Relaxed structures from a DFT study of interstitial Ti at the Frank partial of vacancy type in Si (Fd-3m)

They can include metastable forms and reference structures, such as a clean host or a free molecule. Learned potentials proposed many of the starting structures, and made any amorphous part.

The defect in the dipole's cell (Si616Ti, charge +1, net moment 1 μB), relaxed in r2SCAN:
617
Lattice="21.269 -20.057 -2.2998 19.0102 20.057 1.6686 0 0 15.3992" pbc="T T T"
Si 31.864 -7.07 -0.553
Si 34.031 -6.044 -0.576
Si 34.031 -3.642 -0.59
Si 29.568 -3.202 -0.61
Si 36.268 -2.788 -0.608
Si 22.997 -13.386 -0.358
Si 23.026 -11.035 -0.365
Si 29.716 -10.605 -0.448
Si 25.255 -10.168 -0.395
Si 25.285 -7.812 -0.399
Si 20.743 -7.29 -0.359
Si 27.474 -6.821 -0.439
Si 20.734 -4.983 -0.357
Si 27.495 -4.452 -0.431
Si 22.937 -4.209 -0.367
Si 18.604 -1.134 -0.375
Si 18.441 -17.279 -0.329
Si 20.714 -16.523 -0.34
Si 20.741 -14.173 -0.336
Si 16.202 -13.295 -0.294
Si 16.208 -10.937 -0.289
Si 18.491 -10.329 -0.327
Si 18.503 -8.012 -0.337
Si 14.021 -6.874 -0.292
Si 14.038 -4.54 -0.33
Si 16.345 -4.166 -0.347
Si 22.77 -1.926 -0.299
Si 24.881 -1.09 -0.257
Si 11.763 -9.702 -0.189
Si 11.731 -7.315 -0.16
Si 24.724 1.186 -0.204
Si 7.357 -6.045 -0.08
Si 26.969 1.397 -0.124
Si 7.391 -3.629 -0.04
Si 9.662 -2.882 -0.046
Si 2.815 -0.381 0.047
Si 7.312 0.439 0.133
Si 9.547 -0.348 0.242
Si 32.817 -0.383 1.224
Si 30.449 0.252 1.169
Si 30.724 -3.926 1.331
Si 32.872 -2.844 1.325
Si 13.184 -1.365 1.272
Si 39.695 -0.38 1.311
Si 37.445 0.394 1.292
Si 30.721 -6.348 1.371
Si 15.463 -1.137 1.427
Si 30.758 3.117 1.448
Si 33.014 3.719 1.377
Si 32.934 6.127 1.42
Si 26.37 -13.261 1.538
Si 26.396 -10.887 1.525
Si 28.578 -9.892 1.484
Si 28.611 -7.506 1.477
Si 24.131 -7.137 1.535
Si 24.134 -4.805 1.547
Si 26.329 -3.861 1.522
Si 15.434 1.127 1.525
Ti 28.444 2.45 1.546
Si 28.553 7.395 1.508
Si 28.52 9.775 1.528
Si 21.862 -17.288 1.582
Si 24.12 -16.49 1.572
Si 17.322 -14.117 1.623
Si 24.141 -14.128 1.563
Si 19.6 -13.418 1.594
Si 19.627 -11.078 1.594
Si 21.881 -10.312 1.565
Si 15.118 -10.079 1.645
Si 21.903 -7.978 1.561
Si 15.113 -7.737 1.629
Si 17.404 -7.234 1.592
Si 17.423 -4.937 1.579
Si 19.643 -4.221 1.572
Si 12.967 -3.651 1.593
Si 19.618 -1.917 1.559
Si 26.151 -1.551 1.637
Si 21.763 -1.146 1.62
Si 17.541 1.95 1.597
Si 23.943 4.191 1.647
Si 26.249 4.576 1.612
Si 26.278 6.915 1.611
Si 21.799 10.363 1.649
Si 24.08 10.985 1.616
Si 24.094 13.347 1.627
Si 12.843 -10.62 1.722
Si 21.702 1.153 1.674
Si 17.359 4.228 1.673
Si 12.776 4.417 1.736
Si 19.558 5.008 1.661
Si 19.547 7.315 1.672
Si 14.992 7.806 1.712
Si 21.784 8.045 1.65
Si 15.023 10.166 1.717
Si 17.25 11.043 1.686
Si 17.278 13.396 1.687
Si 19.533 14.188 1.665
Si 19.561 16.538 1.674
Si 21.834 17.292 1.665
Si 8.412 -6.982 1.83
Si 10.659 -6.361 1.791
Si 10.663 -3.943 1.837
Si 23.845 1.925 1.763
Si 12.804 6.794 1.753
Si 10.568 10.585 1.768
Si 3.975 -3.55 1.914
Si 6.246 -2.799 1.902
Si 3.995 2.8 1.947
Si 10.694 3.143 1.932
Si 6.231 3.658 1.936
Si 6.241 6.051 1.91
Si 8.42 7.049 1.877
Si 6.193 -0.387 2.032
Si 3.955 0.407 1.983
Si 27.887 0.028 2.061
Si 10.566 0.679 2.224
Si 29.738 -0.91 3.14
Si 12.608 -0.118 3.139
Si 34.041 0.401 3.146
Si 34.035 -3.648 3.239
Si 36.27 -2.789 3.233
Si 36.29 -0.395 3.193
Si 31.863 -7.068 3.3
Si 34.032 -6.048 3.264
Si 29.611 -3.301 3.306
Si 34.051 2.816 3.31
Si 36.315 3.574 3.276
Si 29.716 -10.604 3.404
Si 27.47 -6.828 3.416
Si 27.496 -4.462 3.438
Si 16.461 -1.897 3.372
Si 14.226 1.583 3.444
Si 29.679 4.132 3.421
Si 29.611 6.506 3.442
Si 31.877 7.052 3.372
Si 18.445 -17.279 3.525
Si 20.716 -16.524 3.511
Si 20.742 -14.174 3.514
Si 22.997 -13.387 3.491
Si 23.026 -11.036 3.486
Si 18.487 -10.334 3.524
Si 25.254 -10.171 3.456
Si 18.505 -8.014 3.513
Si 25.283 -7.816 3.455
Si 20.746 -7.289 3.49
Si 20.742 -4.98 3.492
Si 14.039 -4.539 3.52
Si 16.345 -4.165 3.503
Si 22.947 -4.204 3.481
Si 22.816 -1.918 3.529
Si 18.604 -1.134 3.473
Si 18.547 1.165 3.525
Si 25.175 7.778 3.54
Si 25.173 10.125 3.531
Si 27.442 10.69 3.473
Si 16.191 -13.314 3.557
Si 16.204 -10.95 3.561
Si 14.023 -6.872 3.559
Si 24.94 -1.09 3.575
Si 20.688 1.939 3.586
Si 27.35 3.723 3.589
Si 13.976 3.867 3.636
Si 20.654 4.244 3.58
Si 16.164 4.821 3.609
Si 22.87 4.971 3.573
Si 16.159 7.148 3.628
Si 22.887 7.268 3.571
Si 18.385 7.998 3.602
Si 18.402 10.33 3.606
Si 13.881 10.885 3.647
Si 20.655 11.102 3.579
Si 13.906 13.262 3.64
Si 20.681 13.44 3.585
Si 16.132 14.137 3.615
Si 22.957 14.144 3.56
Si 16.151 16.501 3.611
Si 18.409 17.3 3.601
Si 11.763 -9.698 3.666
Si 11.733 -7.313 3.692
Si 24.932 1.179 3.668
Si 11.668 7.487 3.69
Si 11.705 9.875 3.688
Si 7.357 -6.044 3.772
Si 7.39 -3.629 3.811
Si 9.661 -2.882 3.804
Si 9.561 6.319 3.801
Si 2.815 -0.381 3.897
Si 0.567 0.392 3.874
Si 27.228 1.389 3.876
Si 7.366 2.874 3.864
Si 9.549 3.889 3.85
Si 7.31 0.439 3.982
Si 9.546 -0.347 4.091
Si 30.764 0.315 4.979
Si 13.183 -1.365 5.12
Si 32.991 -0.438 5.081
Si 37.44 0.393 5.134
Si 30.739 -6.373 5.25
Si 30.768 -3.966 5.223
Si 32.92 -2.882 5.178
Si 39.691 -0.379 5.156
Si 30.632 2.903 5.241
Si 32.898 3.664 5.237
Si 28.579 -9.892 5.337
Si 28.615 -7.507 5.332
Si 15.461 -1.136 5.274
Si 32.926 6.086 5.274
Si 21.862 -17.288 5.433
Si 24.12 -16.49 5.423
Si 24.141 -14.128 5.414
Si 19.599 -13.42 5.444
Si 26.37 -13.261 5.389
Si 19.626 -11.081 5.443
Si 26.397 -10.886 5.376
Si 21.88 -10.314 5.415
Si 21.9 -7.981 5.412
Si 17.402 -7.237 5.441
Si 24.127 -7.139 5.387
Si 17.424 -4.939 5.427
Si 24.127 -4.81 5.4
Si 19.644 -4.223 5.418
Si 26.317 -3.865 5.38
Si 12.967 -3.65 5.443
Si 19.635 -1.917 5.396
Si 21.785 -1.148 5.449
Si 15.434 1.128 5.373
Si 17.542 1.951 5.444
Si 28.546 7.41 5.384
Si 28.518 9.784 5.392
Si 17.322 -14.121 5.473
Si 15.113 -10.087 5.494
Si 15.111 -7.743 5.477
Si 26.104 -1.567 5.528
Si 21.737 1.152 5.498
Si 17.361 4.229 5.521
Si 23.942 4.184 5.493
Si 26.24 4.589 5.51
Si 19.56 5.009 5.509
Si 26.267 6.925 5.462
Si 19.547 7.315 5.521
Si 21.785 8.044 5.5
Si 21.799 10.363 5.498
Si 17.249 11.044 5.535
Si 24.08 10.984 5.465
Si 24.094 13.346 5.476
Si 17.278 13.397 5.535
Si 19.533 14.189 5.514
Si 19.56 16.539 5.522
Si 21.834 17.293 5.514
Si 12.839 -10.635 5.57
Si 10.658 -6.36 5.641
Si 23.89 1.91 5.578
Si 12.775 4.418 5.585
Si 12.802 6.795 5.602
Si 14.99 7.807 5.561
Si 15.022 10.167 5.565
Si 10.568 10.587 5.62
Si 8.411 -6.98 5.685
Si 10.662 -3.943 5.687
Si 8.42 7.049 5.728
Si 3.974 -3.549 5.763
Si 6.245 -2.798 5.752
Si 3.954 0.407 5.834
Si 3.994 2.8 5.797
Si 10.693 3.143 5.781
Si 6.23 3.658 5.787
Si 6.241 6.051 5.761
Si 6.193 -0.386 5.882
Si 27.735 0.118 5.871
Si 10.564 0.678 6.073
Si 29.736 -0.701 6.845
Si 12.606 -0.12 6.987
Si 34.097 0.402 7.023
Si 34.042 -6.057 7.122
Si 34.055 -3.661 7.104
Si 29.601 -3.173 7.106
Si 36.285 -2.792 7.09
Si 36.326 -0.397 7.062
Si 34.04 2.817 7.141
Si 36.307 3.571 7.123
Si 31.876 -7.086 7.168
Si 16.465 -1.898 7.215
Si 29.634 3.978 7.204
Si 31.872 7.033 7.213
Si 22.998 -13.384 7.342
Si 23.028 -11.033 7.335
Si 29.717 -10.607 7.256
Si 25.257 -10.163 7.306
Si 25.289 -7.805 7.304
Si 20.738 -7.297 7.34
Si 27.48 -6.806 7.266
Si 20.73 -4.991 7.342
Si 27.512 -4.429 7.281
Si 22.931 -4.217 7.331
Si 18.61 -1.135 7.31
Si 14.22 1.583 7.289
Si 29.63 6.404 7.254
Si 27.441 10.694 7.33
Si 18.441 -17.277 7.373
Si 20.714 -16.523 7.361
Si 20.742 -14.173 7.364
Si 16.187 -13.319 7.405
Si 16.2 -10.956 7.41
Si 18.482 -10.339 7.373
Si 18.498 -8.021 7.363
Si 14.021 -6.876 7.407
Si 14.038 -4.542 7.368
Si 16.345 -4.167 7.35
Si 22.769 -1.936 7.387
Si 24.88 -1.115 7.444
Si 18.563 1.164 7.362
Si 20.71 1.935 7.415
Si 27.333 3.668 7.412
Si 20.655 4.241 7.427
Si 22.87 4.964 7.422
Si 22.888 7.263 7.419
Si 25.173 7.781 7.394
Si 18.383 7.999 7.45
Si 25.172 10.126 7.383
Si 20.653 11.103 7.428
Si 20.68 13.442 7.434
Si 22.956 14.146 7.409
Si 18.408 17.3 7.45
Si 11.761 -9.706 7.511
Si 11.73 -7.319 7.539
Si 24.852 1.151 7.544
Si 13.975 3.867 7.484
Si 16.163 4.822 7.456
Si 16.158 7.148 7.477
Si 11.668 7.487 7.541
Si 11.705 9.875 7.539
Si 18.401 10.331 7.454
Si 13.881 10.886 7.496
Si 13.906 13.264 7.487
Si 16.132 14.137 7.463
Si 16.151 16.501 7.458
Si 7.355 -6.04 7.622
Si 7.39 -3.626 7.661
Si 9.661 -2.881 7.654
Si 2.812 -0.381 7.746
Si 0.563 0.392 7.724
Si 27.129 1.379 7.723
Si 7.366 2.874 7.715
Si 9.549 3.889 7.7
Si 9.561 6.318 7.651
Si 7.31 0.44 7.833
Si 9.546 -0.347 7.943
Si 30.741 0.353 8.816
Si 32.973 -0.433 8.916
Si 30.74 -3.902 9.04
Si 32.915 -2.872 9.022
Si 13.189 -1.366 8.968
Si 39.702 -0.38 9.016
Si 37.457 0.395 8.999
Si 30.725 -6.335 9.08
Si 15.469 -1.137 9.121
Si 30.627 2.9 9.091
Si 32.893 3.657 9.077
Si 32.923 6.077 9.118
Si 26.371 -13.259 9.238
Si 26.398 -10.883 9.225
Si 28.579 -9.887 9.185
Si 28.617 -7.499 9.179
Si 24.123 -7.141 9.235
Si 24.121 -4.814 9.247
Si 26.311 -3.868 9.225
Si 19.608 -1.921 9.249
Si 15.433 1.128 9.213
Si 28.557 7.358 9.202
Si 28.524 9.749 9.227
Si 21.863 -17.287 9.282
Si 24.121 -16.489 9.272
Si 17.319 -14.123 9.321
Si 24.142 -14.127 9.263
Si 19.596 -13.422 9.294
Si 19.623 -11.083 9.293
Si 21.878 -10.316 9.265
Si 15.109 -10.092 9.342
Si 21.896 -7.984 9.261
Si 15.107 -7.747 9.326
Si 17.396 -7.241 9.29
Si 17.417 -4.943 9.277
Si 19.635 -4.227 9.268
Si 12.968 -3.651 9.292
Si 21.75 -1.151 9.303
Si 17.54 1.95 9.277
Si 23.948 4.185 9.344
Si 26.251 4.573 9.324
Si 26.269 6.908 9.308
Si 21.781 8.046 9.345
Si 21.797 10.364 9.346
Si 24.077 10.989 9.313
Si 24.092 13.35 9.325
Si 12.835 -10.64 9.417
Si 26.074 -1.579 9.38
Si 21.699 1.149 9.357
Si 23.841 1.915 9.443
Si 17.358 4.228 9.368
Si 12.777 4.417 9.435
Si 19.557 5.009 9.354
Si 19.545 7.315 9.368
Si 14.992 7.807 9.411
Si 15.023 10.167 9.415
Si 17.25 11.044 9.385
Si 17.278 13.396 9.385
Si 19.533 14.189 9.364
Si 19.56 16.539 9.372
Si 21.833 17.292 9.364
Si 8.413 -6.986 9.527
Si 10.658 -6.362 9.489
Si 10.663 -3.944 9.536
Si 12.804 6.793 9.452
Si 10.574 10.575 9.48
Si 3.974 -3.549 9.614
Si 6.244 -2.797 9.603
Si 3.994 2.8 9.647
Si 10.695 3.142 9.631
Si 6.231 3.658 9.637
Si 6.241 6.051 9.611
Si 8.42 7.048 9.579
Si 6.19 -0.386 9.733
Si 27.69 0.12 9.706
Si 3.95 0.407 9.684
Si 10.57 0.678 9.923
Si 29.711 -0.68 10.677
Si 12.614 -0.118 10.836
Si 36.279 -2.79 10.938
Si 36.31 -0.395 10.911
Si 34.073 0.401 10.87
Si 31.867 -7.069 10.999
Si 34.038 -6.052 10.969
Si 34.047 -3.655 10.951
Si 29.589 -3.154 10.954
Si 34.031 2.817 10.985
Si 36.301 3.57 10.972
Si 29.717 -10.605 11.102
Si 27.481 -6.803 11.114
Si 27.508 -4.426 11.126
Si 16.46 -1.9 11.07
Si 14.234 1.583 11.14
Si 29.631 3.973 11.061
Si 29.625 6.397 11.103
Si 31.868 7.027 11.056
Si 18.443 -17.278 11.218
Si 20.715 -16.524 11.209
Si 20.742 -14.173 11.213
Si 22.998 -13.384 11.191
Si 23.028 -11.033 11.184
Si 18.48 -10.341 11.222
Si 25.257 -10.163 11.155
Si 18.495 -8.023 11.212
Si 25.289 -7.804 11.152
Si 20.734 -7.301 11.189
Si 20.724 -4.994 11.19
Si 14.036 -4.543 11.219
Si 16.342 -4.169 11.201
Si 22.923 -4.221 11.178
Si 22.739 -1.942 11.235
Si 18.603 -1.136 11.17
Si 18.524 1.163 11.209
Si 27.329 3.656 11.237
Si 25.169 7.789 11.226
Si 25.171 10.131 11.227
Si 27.444 10.684 11.164
Si 16.184 -13.319 11.254
Si 16.198 -10.957 11.259
Si 14.019 -6.877 11.256
Si 24.843 -1.121 11.283
Si 20.659 1.939 11.257
Si 13.977 3.866 11.334
Si 20.645 4.245 11.275
Si 16.165 4.82 11.307
Si 22.86 4.973 11.259
Si 16.159 7.147 11.328
Si 22.883 7.27 11.265
Si 18.385 7.997 11.301
Si 18.401 10.33 11.305
Si 13.884 10.881 11.349
Si 20.654 11.102 11.278
Si 13.913 13.258 11.343
Si 20.679 13.441 11.284
Si 16.137 14.135 11.317
Si 22.956 14.144 11.26
Si 16.157 16.499 11.314
Si 18.413 17.3 11.303
Si 11.759 -9.706 11.357
Si 11.729 -7.319 11.388
Si 24.826 1.144 11.389
Si 11.671 7.48 11.393
Si 11.711 9.865 11.394
Si 7.357 -6.046 11.468
Si 7.391 -3.629 11.509
Si 9.661 -2.882 11.503
Si 9.562 6.316 11.502
Si 2.813 -0.381 11.601
Si 0.564 0.393 11.582
Si 27.101 1.371 11.564
Si 7.367 2.873 11.564
Si 9.55 3.887 11.55
Si 7.311 0.439 11.681
Si 9.548 -0.348 11.791
Si 30.707 0.337 12.684
Si 13.186 -1.365 12.82
Si 32.949 -0.43 12.769
Si 30.726 -6.341 12.922
Si 30.737 -3.914 12.877
Si 32.907 -2.871 12.872
Si 39.686 -0.379 12.869
Si 37.432 0.394 12.855
Si 32.885 3.66 12.923
Si 28.579 -9.89 13.032
Si 28.617 -7.502 13.024
Si 15.465 -1.137 12.975
Si 30.619 2.894 12.957
Si 32.918 6.079 12.964
Si 28.549 7.375 13.04
Si 21.862 -17.288 13.131
Si 24.12 -16.49 13.122
Si 24.142 -14.127 13.113
Si 19.598 -13.42 13.143
Si 26.37 -13.26 13.087
Si 19.624 -11.082 13.141
Si 26.398 -10.884 13.074
Si 21.878 -10.317 13.114
Si 21.895 -7.985 13.109
Si 17.397 -7.241 13.14
Si 24.121 -7.145 13.083
Si 17.417 -4.943 13.127
Si 24.114 -4.818 13.094
Si 19.636 -4.227 13.12
Si 26.301 -3.879 13.07
Si 12.968 -3.651 13.142
Si 19.613 -1.922 13.108
Si 15.436 1.128 13.074
Si 17.544 1.95 13.144
Si 26.219 4.604 13.101
Si 26.26 6.936 13.146
Si 28.518 9.76 13.073
Si 17.32 -14.118 13.17
Si 15.109 -10.09 13.191
Si 15.106 -7.746 13.176
Si 26.04 -1.592 13.207
Si 21.756 -1.15 13.166
Si 21.644 1.149 13.192
Si 23.768 1.928 13.247
Si 17.359 4.228 13.222
Si 23.921 4.196 13.188
Si 19.558 5.008 13.208
Si 19.547 7.314 13.221
Si 21.784 8.044 13.198
Si 21.799 10.363 13.197
Si 17.251 11.043 13.237
Si 24.08 10.983 13.165
Si 24.094 13.346 13.177
Si 17.279 13.396 13.239
Si 19.534 14.188 13.216
Si 19.561 16.539 13.226
Si 21.834 17.293 13.216
Si 12.832 -10.637 13.266
Si 10.659 -6.362 13.339
Si 12.778 4.414 13.286
Si 12.806 6.789 13.304
Si 14.993 7.805 13.263
Si 15.024 10.166 13.269
Si 10.57 10.585 13.319
Si 8.412 -6.984 13.377
Si 10.663 -3.944 13.386
Si 8.421 7.049 13.427
Si 3.976 -3.55 13.464
Si 6.246 -2.799 13.452
Si 27.669 0.075 13.515
Si 3.956 0.407 13.534
Si 3.995 2.8 13.497
Si 10.695 3.141 13.481
Si 6.231 3.658 13.486
Si 6.241 6.051 13.46
Si 6.194 -0.387 13.582
Si 10.567 0.677 13.773
Si 29.653 -0.762 14.512
Si 12.609 -0.119 14.688
Si 34.025 0.403 14.74
Si 36.279 -0.393 14.773
Si 34.047 2.817 14.811
Si 36.313 3.573 14.817
Si 16.46 -1.898 14.922
Si 29.625 4.032 14.9
Si 31.86 7.03 14.902
Si 14.227 1.582 14.994
Si 27.273 3.75 15.019
Si 29.601 6.439 14.955
Si 27.443 10.687 15.015
Si 18.546 1.166 15.076
Si 20.689 1.939 15.135
Si 20.65 4.244 15.131
Si 22.865 4.971 15.122
Si 22.886 7.268 15.121
Si 25.175 7.776 15.089
Si 25.173 10.123 15.084
Si 20.655 11.102 15.129
Si 20.681 13.44 15.135
Si 22.958 14.144 15.11
Si 13.977 3.865 15.186
Si 16.165 4.819 15.158
Si 16.16 7.146 15.178
Si 11.669 7.485 15.239
Si 18.385 7.997 15.152
Si 11.707 9.873 15.237
Si 18.403 10.329 15.156
Si 13.881 10.887 15.199
Si 13.905 13.266 15.194
Si 16.132 14.138 15.167
Si 16.149 16.502 15.165
Si 18.408 17.301 15.154
Si 0.566 0.392 15.426
Si 7.367 2.874 15.414
Si 9.55 3.888 15.4
Si 9.562 6.318 15.35
